Calculated properties

Calculations on Si–O bond cleavage in Si(OH)$_{2}$F-OH by F⁻ in aqueous solution (associative attack at 1 molar etchant, with 3 more water molecules included explicitly) with ωB97M-V/C-PCM//B3LYP-D4 (remark: this method missed its lab check) yield a log10 k (Eyring, per bond, k in s⁻¹, 25 °C, 1 M etchant) of 0.7. With r2SCAN on r2SCAN+rVV10 geometries, we obtain for a C atom (in a molecule with no bond to the surface; bonded to 3 C) of intact adsorbed benzaldehyde on Ru(0001), with a full layer of H in fcc hollows (coverage 0.99 per nm²) (remark: a charge-transfer final state, so the main line may lie higher) a QTAIM charge of C in the presence of the core hole, including the hole's charge of -1.25 e and a ΔN$_{Bader}$ of the adsorbate (core-hole state minus ground state, overestimates charge transfer) of 0.64. With optB86b-vdW, we obtain for a bilayer of ZrSSe (S-Zr-Se from the bottom) in AbC BaC stacking (site order: bottom to top, uppercase = anion) (remark: not checked against measurements) a vacuum-aligned VBM (upper-side vacuum) of -5.965 eV and a conduction band edge with respect to the vacuum level above the slab of -5.406 eV. With r²SCAN, we obtain for a freestanding (111) thin film (t = 3.08 nm) of rhodium metal (Rh) [Fm$\bar{3}$m] (14 atomic layers thick, top surface covered by an ordered hydrogen overlayer at 8 atoms nm⁻²) (remark: magnetic here, unlike the bulk, perhaps spuriously; functionals differ widely on its moments) a N(E$_{F}$) per atom of the conductor of 1.31 states/(eV atom). Calculations on the wet-etch step in which H$_{3}$PO$_{4}$ in water breaks the Si-O bond of the SiO$_{2}$ cluster model Si(OH)$_{3}$-OSiH$_{3}$ (associative attack at 1 molar etchant, with 2 more water molecules included explicitly) with PBE0-D3(BJ)/SMD//B3LYP-D4 (remark: this method missed its lab check; the change with temperature is unreliable) yield a log10 k (Eyring, per bond, k in s⁻¹, 80 °C, 1 M etchant) of 1.9 and a log10 k (Eyring, per bond, k in s⁻¹, 160 °C, 1 M etchant) of 2.0. Calculations on the antipolar Pbca phase of HfO$_{2}$ with Y substituted on 6.25% of the cation sites and 1.56% of the O sites vacant for charge compensation (film constrained in plane to the (111) net of the polar phase, biaxially strained by 0%, own lowest-energy orientation, alloy modeled by one Hf$_{30}$Y$_{2}$O$_{63}$ SQS) with PBEsol (remark: not checked against measurements) yield a short lattice constant of the pseudocubic cell of 5.037 Å, a b$_{pc}$ (a$_{pc}$ ≤ b$_{pc}$ ≤ c$_{pc}$) of 5.068 Å and a longest pseudocubic lattice constant of 5.224 Å. Calculations on one triplet O2 molecule in CaMgSi$_{2}$O$_{6}$ in the amorphous state (most favorable site in one cell, center to nearest glass atom 1.71 Å before insertion, shortest contact after insertion 2.46 Å for O–Ca, no thermal motion) with r2SCAN+rVV10 (remark: a learned potential made the glass; bonds of the glass change; the search can miss sites where the gas takes an electron or reacts) yield a rigid-host harmonic ω$_{max}$ of the guest of 1460 cm^-1, a rigid-host harmonic frequency ω of guest mode 2 (in descending order of frequency) of 280 cm^-1, a 3rd highest harmonic normal-mode frequency of the gas species with the glass network fixed of 200 cm^-1, a 4th largest harmonic wavenumber of the guest species with the host immobilized of 130 cm^-1, a 5th largest harmonic wavenumber of the guest species with the host immobilized of 120 cm^-1 and a 6th largest harmonic wavenumber of the guest species with the host immobilized of 100 cm^-1. Calculations on a freestanding [111]-oriented nanowire, 0.61 nm in diameter, of hafnium nitride (HfN) [Fm$\bar{3}$m] (20-atom Hf$_{10}$N$_{10}$ repeat unit) with RPBE on rescaled r2SCAN geometries (remark: this method missed its lab check on elements' work functions; partly reconstructed from the ideal cut; counted from a Fermi level inside its gap) yield a WF of 3.02 eV. With PW6B95-D3(BJ)//ωB97X-D3(BJ), we obtain for the gas-phase conversion of Nb(CH$_{3}$)$_{3}$Cl$_{2}$ to Nb(CH$_{3}$O)(CH$_{3}$)$_{3}$Cl via protonolysis by CH$_{3}$OH with release of HCl (remark: the same calculation in ωB97M-V missed its lab check on transition metals' reaction enthalpies) a Δ$_{r}$H(298 K) of -10.9 kJ/mol. Calculations on randomly distributed substitutional Si on Zr sites in zirconium disilicide (ZrSi$_{2}$) [Cmcm] (35% of Zr sites, equivalent to 11.8 per 100 total lattice sites, no thermal vibrations, isotropic average) with PBEsol + Kubo-Greenwood (remark: the lattice partly rebuilt itself on relaxing; not fully relaxed) yield a residual resistivity ρ$_{0}$ of 149 μΩ-cm and a residual resistivity per unit defect concentration of 13 μΩ cm per % of sites. Calculations on the reaction O-Zr(NMe2)3* + NH2 → O-Zr(NMe2)2(NMeCH2)* + NH3 (hydrogen abstraction by a radical; following O-H* + Zr(NMe2)4 → O-Zr(NMe2)3* + HNMe2; the grafted Zr is bonded to one O and one OH of the surface) on silanol-terminated SiO$_{2}$(101) in the α-cristobalite structure, α$_{OH}$ = 4.9 OH/nm² (single silanols only) (1.63 nm² supercell) with ωB97M-V//r2SCAN+rVV10 (remark: not checked against measurements; a lower path may exist; depends on whether the radical takes a hydrogen bond; the starting surface has a lower form) yield an energy barrier measured from the adsorbed state of 0.15 eV, an energy of the transition state above the separated reactants of 0.12 eV, a reverse activation barrier measured from the adsorbed final state of 1.23 eV and an overall reaction barrier, maximum energy rise from any state to a subsequent state, including product desorption of 0.15 eV. Calculations on HCOOH* dissociation to CHOH* + O* on CO/Ir(111) with 7.8 CO species/nm² (supercell area of 1.03 nm²) with harmonic transition-state theory on RPBE//rev-vdW-DF2 (remark: the barrier may be too high, as the path starts above the reactants' lowest state; the layer rearranges into a higher form than its reference, and a lower one may exist; the reactant is unbound in this method, so this means little) yield a log10(k$_{1}$/s⁻¹), forward step, T = 200 °C of -5.7, a log10(k$_{1}$/s⁻¹), forward step, T = 300 °C of -2.6 and a log10(k$_{1}$/s⁻¹), forward step, T = 400 °C of -0.4. Calculations on Zn(C$_{2}$H$_{5}$)$_{2}$(ads) → Zn(C$_{2}$H$_{5}$)(ads) + C$_{2}$H$_{5}$(ads) on W(110) with harmonic transition-state theory on r2SCAN+rVV10//rev-vdW-DF2 (remark: the same calculation in rev-vdW-DF2 missed its lab check on barriers; it probably has a faster way to split) yield a log10(k$_{1}$/s⁻¹), forward step, T = 200 °C of 11.8, a log10(k$_{1}$/s⁻¹), forward step, T = 300 °C of 11.9, a log10(k$_{1}$/s⁻¹), forward step, T = 400 °C of 12.0, a log10 of the reverse rate constant in s⁻¹ at 300 °C, per site at unit coverages of 3.8 and a log10 of the reactive uptake coefficient per gas-surface collision at T = 300 °C of 0.0. With G0W0@ωB97X-D3(BJ)//ωB97X-D3(BJ), we obtain for gaseous SePhCl (name: chloro(phenyl)selenium) (remark: not checked against measurements) a binding energy of the occupied level numbered 15 from the HOMO, degenerate sets counted once of 20.1 eV, a binding energy of the occupied level numbered 16 from the HOMO, degenerate sets counted once of 21.5 eV, a binding energy of the occupied level numbered 17 from the HOMO, degenerate sets counted once of 24.0 eV, a binding energy of the occupied level numbered 18 from the HOMO, degenerate sets counted once of 24.0 eV, a binding energy of the occupied level numbered 19 from the HOMO, degenerate sets counted once of 25.7 eV and a binding energy of the occupied level numbered 20 from the HOMO, degenerate sets counted once of 26.9 eV. With HSE06 on r2SCAN geometries, we obtain for an H atom (neighbours Zn at 1.60 Å (which has 3 O), Zn at 1.62 Å (3 O); nearest O at 2.44 and 2.69 Å) at an O vacancy holding two H (charge 0; as two H on metals; the missing O was bonded to 1 In and 2 Zn; nearest metals Zn at 2.0 Å, In at 2.1 Å, Zn at 2.3 Å, In at 3.4 Å and In at 3.4 Å) in amorphous In-Zn-O with In:Zn = 2:1 (remark: such values missed their lab check, which had only other elements; a learned potential made the glass) a quadrupolar coupling C_Q(²H) of 0.066 MHz and a quadrupolar asymmetry of 0.73. Calculations on a pair made of a substitutional In dopant and C at an interstitial site in c-silicon (overall spin moment 1 μB when the defect charge is 0, 0 μB when it is -1) with HISS + one-dimensional multiphonon theory with HSE06 coupling (remark: from an extrapolated curve; other routes probably dominate; such values missed their lab check badly, and real capture can be far faster) yield a hole capture cross-section σ$_{p}$ at 300 K via direct multiphonon emission, defect charge q = -1 before capture of 3e-24 cm². Calculations on randomly placed Mo atoms on Ni sites in NiSi [Pnma] (6.2 per 100 lattice sites, or 12% of the Ni sites) with LDA on PBEsol geometries (remark: a cell changed shape, which a film might not allow) yield a N(E$_{F}$) of 0.33 states/(eV atom). Calculations on the dissociation of adsorbed Si$_{2}$H$_{6}$ into 2 adsorbed SiH$_{3}$ on Mo(110) with 1.7 preadsorbed (CH$_{3}$)$_{3}$CN per nm² (supercell area of 1.75 nm²) with harmonic transition-state theory on RPBE//rev-vdW-DF2 (remark: the path may rise further; only an estimate, as no saddle converged; further bonds break past the saddle) yield a log10 of the reactive sticking probability at 300 °C, assuming no blocking by the layer of -15.9. Calculations on an O atom (bonded to 1 Ga and 2 Zn; 3.19 Å from the defect) at an O vacancy with one H 2.6 Å away (charge -1; as H on metal; the missing O was bonded to 4 Zn; the metals nearest to the vacant site are Zn at 1.5 Å, Zn at 1.6 Å, Zn at 1.8 Å, Zn at 2.1 Å and Zn at 3.5 Å) in amorphous Ga-Zn-O with Ga:Zn = 1:2 with r²SCAN (remark: not checked against measurements; a learned potential made the glass; metals trap two of the electrons, and in HSE06 such forms are almost never as stable as charge +1; without the cell's charged background, about 0.2 eV higher per unit of positive charge; with the core hole its sign may differ) yield an initial-state O 1s core-level binding energy shift relative to the O average in the defect-free film of 0.01 eV and an initial-state O 1s core-level binding energy shift relative to the same atom in the defect-free structure of -0.08 eV. With HSE06 + one-dimensional multiphonon theory, we obtain for a substitutional N impurity at the O site in ordered Hf$_{0.5}$Zr$_{0.5}$O$_{2}$ [Pc] (on the O sublattice with 2 Hf and 2 Zr neighbours, average bond length 2.19 Å, total magnetization 1 μB for q = 0 and 0 μB for q = -1, in a metastable structure at q = 0) (remark: one charge is never the lowest (negative U); the host also self-traps holes; from an extrapolated curve; near or past the s-wave limit, so it only shows fast capture; depends on where the coupling is taken; such values missed their lab check badly, and real capture can be far faster) a hole capture cross-section σ$_{p}$ at 300 K via direct multiphonon emission, defect charge q = -1 before capture of 2.2e-14 cm², a hole capture cross-section σ$_{p}$ at 150 K via direct multiphonon emission, defect charge q = -1 before capture of 3.4e-14 cm², a hole capture cross-section σ$_{p}$ at 450 K via direct multiphonon emission, defect charge q = -1 before capture of 1.8e-14 cm², a C$_{p}$ (300 K, direct multiphonon capture, defect charge q = -1 before capture) of 1.6e-07 cm³/s and an E$_{a}$ of the hole-capture cross-section σ$_{p}$(T) around 300 K (initial charge state q = -1) of -0.01 eV. With HSE06 on r2SCAN geometries, we obtain for a Ga atom (bonded to 4 O; 2.90 Å from the defect) at an O vacancy (charge +2; the missing O was bonded to 2 In and 1 Zn; nearest metals In at 2.3 Å, In at 2.5 Å, Zn at 2.8 Å, Ga at 2.9 Å and Ga at 3.0 Å) in a-InGaZnO (In:Ga:Zn = 2:1:3) (remark: such values missed their lab check; a learned potential made the glass) a ⁷¹Ga quadrupolar coupling constant C_Q of 13.0 MHz. With HSE06 ΔSCF, we obtain for a Hf atom (bonded to 6 O at 1.98 to 2.37 Å; 5.6 Å from the defect's centre; 1.3 Å into the amorphous HfO2 from the interface) at an O vacancy with added H (charge +3; 4.2 Å into the amorphous InGa3Zn2O8 from the interface) in a stack of a-HfO$_{2}$ on a-InGa$_{3}$Zn$_{2}$O$_{8}$ (remark: atoms' shifts narrowly missed their lab check; one small model of the interface; includes a wider rearrangement of the stack; atoms move off their sites; the passivant doesn't stay bonded at the defect; the frozen core made Hf's shifts 21% too large in test molecules) a hafnium 4f binding energy minus its average over the interior of the amorphous HfO$_{2}$ lacking the defect of 0.42 eV. With HSE06, we obtain for Be on Ga's site next to Mg on Ga's site in β-Ga2O3 [C2/m] (charge -1, spin 1/2, on the Ga site with 4 O at a mean 1.84 Å and the Ga site with 6 O at a mean 2.00 Å, about C1 symmetry, nucleus: O with 1 Be at 1.66 Å and 2 Ga at 1.93 Å, 2.63 Å from the atom with the most spin) a p contribution to the site's PAW-sphere spin magnetisation of 0.040 electrons. Calculations on an In atom (bonded to 5 O; 3.52 Å from the defect) at an O vacancy holding two H (charge 0; as two H on metals; the missing O was bonded to 4 Zn; nearest metals Zn at 1.7 Å, Zn at 2.0 Å, Zn at 2.1 Å, Zn at 2.6 Å and In at 3.1 Å) in amorphous In-Zn-O with In:Zn = 1:5 with LAK on r2SCAN geometries (remark: such values missed their lab check, which had only other elements; a learned potential made the glass) yield a ¹¹⁵In NMR quadrupolar coupling parameter C_Q of -100 MHz. Calculations on a pair made of a substitutional N impurity at the O site and H at an interstitial site in bixbyite indium(III) oxide (total magnetic moment 1 μB for q = +3 and 0 μB for q = +2, metastable configuration at q = +3) with HSE06 (remark: it has rearranged away from the named sites; one charge is never the lowest (negative U); the pair isn't bound at some charges) yield a generalized coordinate change ΔQ, charge states +3/+2 of 4.33 amu^½ Å and a ΔR$_{max}$ between charge states +3 and +2 of 0.71 Å. With r2SCAN ΔSCF on r2SCAN+rVV10 geometries, we obtain for a surface Hf atom (bonded to 6 O, and to N of the adsorbate; 1.2 Å below the adsorbate-free surface's top heavy atom) beside intact adsorbed NF3 on hydroxylated m-HfO$_{2}$(001) at a bridging OH coverage of 7.6 nm⁻² (surface coverage 0.95 nm⁻²) (remark: its lab check passed, but had no case like this; its calibration, in a metal, may not carry over; at best metastable, as a reacted form is lower; less sure for a transition metal in a compound) a Hf 4f7/2 binding energy (referenced to the vacuum level of the adsorbate-free surface, calibrated to one measured line) of 21.42 eV. With rev-vdW-DF2 + harmonic transition-state theory, we obtain for Cl in-diffusion at Al/Sc-terminated Al$_{3}$Sc(111) (1.1 Cl atoms/nm² coverage, out of the favoured surface site into the favoured site 2.15 to 4.3 Å below the surface) (remark: not checked against measurements; the saddle leads to a state with a displaced host atom) a log₁₀[k(200 °C)/s⁻¹] of -41.6, a log₁₀[k(300 °C)/s⁻¹] of -32.2 and a log₁₀[k(400 °C)/s⁻¹] of -25.7. Calculations on a-SiOₓ with x = 1.5 and one extra Ti atom (q = +3, midgap Fermi level, mean over the most stable site in each supercell) with r²SCAN (remark: not checked against measurements; the glass is a bond-switching model; the glass settled further in some cells) yield a solution energy referenced to bulk Ti of 5.55 eV and a solution energy relative to an isolated Ti atom of 0.91 eV. With HSE06 on r2SCAN geometries, we obtain for C-substituted BAs (F-43m, B-site dopant fraction 6.25%, dopant concentration 2.3×10²¹ cm⁻³) (periodic dopants in charge state q = 0, undoped lattice parameters from r2SCAN, w/o SOC) (remark: this method missed its lab check) a rigid-band electron optical effective mass of the undoped host at equal carrier density of 0.392 mₑ and an unscreened Drude plasma frequency of the pure host with equivalent rigid-band electron doping of 2.83 eV. With r2SCAN with semicore states, we obtain for an O atom (bonded to 3 In and 1 Zn at 1.92 to 2.20 Å) in amorphous In-Zn-O with In:Zn = 5:1 (melt-quench model no. 6, without defects) (remark: such values missed their lab check; a learned potential made the glass) a nuclear quadrupole coupling constant C_Q of ¹⁷O of 2.11 MHz. With DD-PBE0 on HSE06 geometries, we obtain for a substitutional Mg dopant in diamond-cubic germanium [Fd$\bar{3}$m] (at the measured lattice, charge -1, spin 1/2, about Cs symmetry, nucleus: Mg with 4 Ge at 2.51 to 2.57 Å, part of the defect, 2.57 Å from the atom with the most spin) (remark: not fully relaxed; probably depends on the cell's size; sensitive to the k-mesh) a ²⁵Mg quadrupolar coupling constant C$_{Q}$ of 3.92 MHz and a net unpaired spin inside the atomic Voronoi polyhedron of 0.055 electrons. Calculations on an ordered monolayer of the phosphonic acid C6H6F9O3P (R-PO(OH)2 → RPO3H* + H*, R = 1H,1H,2H,2H-perfluorohexyl, H* on a surface anion) on bare rutile TiO2(110) (2.09 molecules per nm², 2 per cell) with BEEF-vdW on rev-vdW-DF2 geometries (remark: not checked against measurements; sensitive to the slab's thickness) yield a reaction energy per molecule relative to the uncoated surface and gas-phase molecules (negative = favorable) of -2.41 eV.